{"compound": "gaseous Fe(dmbd)(CO)3⁺", "system": "doublet, cation of: tricarbonyl(2,3-dimethylbutadiene)iron", "method": "r2SCAN-D4//ωB97X-D3(BJ)", "E_el(quartet) − E_el(doublet) [eV]": 1.31}
{"compound": "gaseous CoH(cod)⁺", "system": "doublet, rearranged, cation of: (1,5-cyclooctadiene)hydridocobalt", "method": "r2SCAN-D4//ωB97X-D3(BJ)", "remark": "a ground state's spin is unsure", "E_el(quartet) − E_el(doublet) [eV]": 0.36}